Q: What does rev-vdW-DF2 give for the hydrogen-transfer step HCOOH* + Me-amd* → HCOO* + HMe-amd* over Cu(111) (HMe-amd: N,N'-dimethylacetamidine, Me-amd: N,N'-dimethylacetamidinate) (remark: not checked against measurements)?
A: The energy of reaction with all species adsorbed separately is -0.39 eV.

Task: estimate the r2SCAN+rVV10 result for the reaction Ga(CH3)3(g) → Ga(CH3)2* + CH3* (dissociative adsorption; Ga(CH3)2 goes to the N atom and CH3 to the Al atom) at two bonded surface atoms (bare Al and bare N) on clean (10-10)-oriented AlN surface (1.23 nm² surface cell) (remark: not checked against measurements).
Answer: E(product) − E(separated reactants) -2.51 eV

Q: What does optB88-vdW//rev-vdW-DF2 give for the reaction CH3CCCCH3* → CH3CCCCH2* + H* on Co/Si-terminated CoSi2(110) (remark: not checked against measurements)?
A: The energy of reaction with all species adsorbed separately is 0.07 eV.

Task: estimate the r2SCAN+rVV10 result for the reaction Mo(CO)6 → Mo(CO)5* + CO at a full inhibitor layer of 1,3-dimethylimidazol-2-ylidene (bound by IMe + H* → C5H9N2*; 0.7 per nm²) on amorphous SiO2 surface bearing 4.1 OH groups per nm² (1.45 nm² supercell) (remark: not checked against measurements; one patch of a glass that a learned potential made; the slab has a lower form).
Answer: adsorbed-product state energy with respect to the isolated reactants -0.25 eV and reaction energy from the separated reactants to the separated products -0.04 eV

Q: What does r2SCAN+rVV10 give for the reaction [C2H3O2]* + Hf(NMe2)4 → NMe2* + [C2H3O2]Hf(NMe2)3 (Hf(NMe2)4 = tetrakis(dimethylamido)hafnium) at a full inhibitor layer of acetic acid (bound by AcOH + NH2* → C2H3O2* + NH3; 4.3 per nm²) on amorphous Si3N4 with 4.3 NH2 and 4.3 NH per nm² (1.16 nm² cell) (remark: not checked against measurements; its edge-sharing tetrahedra may be unusually reactive; one patch of a glass that a learned potential made; the slab has a lower form)?
A: The adsorbed-product state energy with respect to the isolated reactants is -1.39 eV and the reaction energy from the separated reactants to the separated products is -0.65 eV.

Q: What does optB88-vdW//rev-vdW-DF2 give for the reaction Co(iPr-amd)* → Co(CH3CH(CH2)NC(CH3)NCH(CH3)CH3)* + H* on Al/Co-terminated CoAl(110) (iPr-amd: N,N'-diisopropylacetamidinate) (remark: this method puts whole depositions too far uphill; the program warned about an electronic state)?
A: The energy of reaction with all species adsorbed separately is -0.21 eV.

Q: What does rev-vdW-DF2//r2SCAN+rVV10 give for the reaction [C4H7O]* + Ru(dmbd)(CO)3 → [C4H7O]Ru(dmbd)(CO)2* + CO (Ru(dmbd)(CO)3 = tricarbonyl(2,3-dimethylbutadiene)ruthenium) at a full inhibitor layer of butanal (bound by butanal → C4H7O* + ½ H2; 3.8 per nm²) on bare ruthenium(0001) (1.57 nm² supercell) (remark: not checked against measurements; a spectator ligand has slipped on or left its metal)?
A: The reaction energy from the separated reactants to the separated products is 2.41 eV.

Q: What does optB88-vdW//rev-vdW-DF2 give for the reaction cyclo[C(CHCH3)CHCHCHCH]* → cyclo[C(CHCH2)CHCHCHCH]* + H* on Ni-terminated δ-Ni2Si(100) (axes b < a < c) (remark: not checked against measurements)?
A: The energy of reaction with all species adsorbed separately is 0.19 eV.